formula  space group  functional  remark  maximum zone-centre vibrational frequency of the computational cell [cm-1]
MnVZr2  R-3m  HSE06 hybrid DFT  doubtful: the cells may be in different spin or electronic states, so their differences needn't come from the stated change  214.5